Calculated properties

dissociation of adsorbed AlH(CH₃)₂ into adsorbed Al(CH₃)₂ and H on Al/Ir-terminated IrAl(110) at a preadsorbed Ir coverage of 15.6 nm⁻², supercell area of 1.02 nm² / optB88-vdW//rev-vdW-DF2 (remark: this method puts whole depositions too far uphill; a bond is so stretched that an adsorbate may be little more than its pieces; a pose with a barely broken bond is lower; an adsorbed state may be short-lived; it may split as it lands) / reaction energy (each species adsorbed separately): -0.09 eV
bare anatase TiO2(101), surface Ti atom (bonded to 5 O, and to O of the adsorbate; 0.9 Å below the adsorbate-free surface's top heavy atom; one of 2 alike) beside intact adsorbed W(CO)6, coverage 0.86 per nm² / r²SCAN on r²SCAN+rVV10 geometries / Bader charge of Ti (ground state): 2.27 e
bare W(110), one impact of a neutral 35 eV Ar atom, incident along the normal, aimed at a point 0.1 Å from the middle of the widest gap between the top atoms, on a line that passes 1.57 Å from W at the top and 1.73 Å from W at the top, slab at 0 K, at the moment of the greatest force on the projectile / r²SCAN molecular dynamics (remark: one trajectory, not a mean) / force on the projectile: 25.4 eV/Å / distance from the projectile to the nearest W atom: 1.78 Å / depth of the projectile (below the host's highest atom, negative above it): -0.74 Å / kinetic energy of the projectile: 18.23 eV
uncovered (111) face of palladium, Si atom (in Cl3Si; bonded to 3 Cl, and to 3 Pd of the surface) of reacted SiHCl3 (split into Cl3Si (on Pd) and H (on Pd)), 0.95 nm⁻² coverage / RPBE ΔSCF on r²SCAN+rVV10 geometries (remark: its lab check passed, but had no case like this; other products may be lower) / core-level Si 2p3/2 binding energy (from the Fermi level, calibrated to one measured line): 101.04 eV
α-cristobalite SiO2(101) with 4.9 single silanols per nm², band of the bend of OH bonded to Si (mixed with the Si-O stretch of OH bonded to Si; the lower in wavenumber of 2 such; 3 modes per cell) at the reacting site after the step Hf-O-H* + TiCl4 → Hf-O-TiCl3* + HCl (earlier: HfCl4 binds at O-H and loses Cl as HCl, then H2O replaces the grafted group's Cl with OH, releasing HCl (three times)), 1.6 nm² cell / DFT-PBEsol (remark: such values missed their lab check in r2SCAN+rVV10; the product may have lower forms) / harmonic wavenumber (intensity-weighted mean): 874 cm-1
amorphous indium-zinc oxide (5:1 In:Zn), In atom (bonded to 5 O; 3.36 Å from the defect) at an O vacancy with one H 2.8 Å away (charge -1; as H on metal; the missing O was bonded to 3 In; the metals nearest to the vacant site are In at 1.5 Å, In at 1.9 Å, In at 2.3 Å, In at 2.8 Å and In at 3.4 Å) / DFT-r2SCAN (remark: not checked against measurements; a learned potential made the glass; metals trap two of the electrons, and in HSE06 such forms are almost never as stable as charge +1; without the cell's charged background, about 0.2 eV higher per unit of positive charge; with the core hole its sign may differ) / initial-state In 1s binding-energy shift (relative to its element's mean in the defect-free film): 0.29 eV / initial-state In 1s binding-energy shift (relative to the same atom without the defect): 0.21 eV
amorphous gallium-zinc oxide (1:2 Ga:Zn), O atom (bonded to 1 Ga and 2 Zn; 3.08 Å from the defect) at interstitial H (charge -1; as a hydroxyl; nearest metals Ga at 2.5 Å, Zn at 2.6 Å, Ga at 2.7 Å, Zn at 2.7 Å and Zn at 2.7 Å) / DFT-r2SCAN (remark: not checked against measurements; a learned potential made the glass; metals trap two of the electrons, and in HSE06 such forms are almost never as stable as charge +1; without the cell's charged background, about 0.2 eV higher per unit of positive charge; with the core hole its sign may differ) / initial-state O 1s binding-energy shift (relative to its element's mean in the defect-free film): -0.45 eV / initial-state O 1s binding-energy shift (relative to the same atom without the defect): 0.07 eV
free-standing (111) slab of polar orthorhombic (Pca21) Hf₀.₅Zr₀.₅O₂ with 6 cation layers, polar axis c, Hf and Zr in alternate planes, with 1 × (OH⁻ added on the positive face and H⁺ added on the negative face), doped with 2 N for O and 1 O vacancy per 45 Å² cell, dopants in the outermost cation layer at the polarization's negative face / LDA on r²SCAN+rVV10 geometries (remark: not checked against measurements; includes a lasting rearrangement of the host) / solution energy (taking up NH3 and giving off H2O): 2.421 eV per N
anion-site S-doped (2.08%) layered hexagonal ZnO, constrained flat, Zn₄₈O₄₇S periodic cell, no epitaxial constraint, relaxed lattice / r²SCAN+rVV10 / mean Bader charge of Zn: 1.30 e / mean Bader charge of O: -1.31 e / mean Bader charge of S: -1.01 e
amorphous In-Ga oxide (In:Ga = 1:2), Ga atom (bonded to 5 O; to 6 O without the defect; 3.94 Å from the defect) at an O vacancy (charge +2; the missing O was bonded to 1 In and 2 Ga; nearest metals Ga at 2.1 Å, Ga at 2.2 Å, In at 2.9 Å, In at 3.3 Å and Ga at 3.4 Å) / DFT-r2SCAN (remark: such values missed their lab check; a learned potential made the glass) / quadrupole coupling C_Q of ⁷¹Ga: -18.0 MHz / field-gradient asymmetry η: 0.80
gaseous W((CH3)3CNH)Br4 / ωB97X-D3(BJ) / dipole moment: 5.90 D
HfSiO4 (space group I41/amd), Si on Hf's site next to Y on Hf's site, charge -1, atom: Y with 8 O at 2.17 to 2.49 Å, part of the defect / DFT-r2SCAN / Bader charge of Y (ground state): 2.28 e
Si₀.₅Ge₀.₅(100)(2×1) with two Cl per dimer (one on each atom), etch step H(g) → H (on the site's neighbour Si), with none of the surface's bonds parted (the first reaction of H• near the Si-Si back bond of (*Si)2SiCl2; once the site has reacted with 1 Cl2), near the site: one Si that starts bonded to Si at 2.33, Si at 2.35, Si at 2.35 and Ge at 2.41 Å, 1.22 nm² cell / r²SCAN+rVV10 (remark: includes the strain of a crowded layer; one random arrangement of the alloy; the saddle may be that of another motion) / change in the cell's outward dipole (at the transition state, from the surface before the step): 0.01 e Å / Hirshfeld charge of the reacting Si atom (at the transition state): -0.01 e / Hirshfeld charge of the reacting H atom (at the transition state): -0.03 e
(2×1)-reconstructed bare diamond(100) surface with unbuckled dimers, surface C atom (bonded to 3 C, and to C of the adsorbate; 0.2 Å above the adsorbate-free surface's top heavy atom; one of 2 alike) beside reacted AlMe2Cl (split into CH2AlCl (on C), CH3 (on C) and H (on C)), 0.99 nm⁻² coverage / r²SCAN on r²SCAN+rVV10 geometries (remark: other products may be lower) / Bader charge of C (ground state): 0.02 e / Bader charge of C (with the core hole, counting its charge): -0.91 e / range of the initial-state C 1s shifts over the like atoms (highest less lowest): 0.10 eV
Ni substituting for Al at the coincidence interface of RuAl(110) with Ti-terminated TiN(111), most compressed Al site substituted (one solute per 1.64 nm²), 13:21 commensurate cells, misorientation 11.3°, TiN strains 1.7% and -1.2% / DFT-r2SCAN (remark: not checked against measurements; an idealized interface, with no sites tried inside the TiN) / segregation energy from a substitutional site in bulk RuAl (negative if bound): -0.05 eV
a-Ga₂O₃, Ga atom (bonded to 4 O at 1.78 to 1.89 Å), sample 8, generated by quenching, no defect introduced / r²SCAN with semicore states (remark: such values missed their lab check; a learned potential made the glass) / quadrupole coupling C_Q of ⁷¹Ga: -25.3 MHz